Calculated properties

## Pd diffusion along the coincidence interface of Cu(111) with Si-terminated 3C-SiC(111), matched at 13:9 surface cells, rotated by 13.9°, SiC strained by -1.4% and -1.4%
DFT-r2SCAN results
remark: this method missed its lab check; an idealized interface
segregation energy, E_seg, with respect to the most stable bulk site in Cu (negative for attraction): -0.26 eV

## C diffusion along the coincidence interface of Cu(111) with bcc Ta(110), heterointerface cell of 14:10 surface cells at 10.2°, Ta lattice strained to fit by 3.1% and -2.7%
DFT-r2SCAN results
remark: this method missed its lab check; an idealized interface; may depend on the cell's width; the defect probably lies lower away from the interface
segregation energy, E_seg, with respect to the most stable bulk site in Cu (negative for attraction): -3.35 eV

## Cr interface diffusion at the Cu(111) ∥ β-Si₃N₄(0001) CSL interface, 9:1 surface unit cells, twist angle 0°, in-plane strain in Si₃N₄ of -0.3% and -0.3%
DFT-r2SCAN results
remark: this method missed its lab check; an idealized interface
segregation energy, E_seg, with respect to the most stable bulk site in Cu (negative for attraction): -0.60 eV

## Pd transport along the coincidence interface of Cu(111) with Ru(0001), heterointerface cell of 13:12 surface cells at 16.1°, Ru lattice strained to fit by -2.7% and -2.7%
DFT-PBEsol results
remark: the same calculation in r2SCAN missed its lab check; an idealized interface
segregation energy, E_seg, with respect to the most stable bulk site in Cu (negative for attraction): 0.02 eV

## Ni at the Σ9 (114)[1-10] symmetric tilt grain boundary in fcc Cu, solute coverage 0.92 atoms/nm²
DFT-PBEsol results
remark: the same calculation in r2SCAN missed its lab check; a lower structure may exist; the solute's site lies off the boundary plane
segregation energy at the most stable site, relative to the most stable site in bulk Cu (negative = bound): 0.01 eV

## Ti hopping along the Cu/TiN coincidence interface (Cu(111) ∥ TiN(111), N-terminated), 4:3 surface unit cells, twist angle 30°, in-plane strain in TiN of -2.4% and -2.4%
DFT-r2SCAN results
remark: this method missed its lab check; an idealized interface
segregation energy, E_seg, with respect to the most stable bulk site in Cu (negative for attraction): -2.63 eV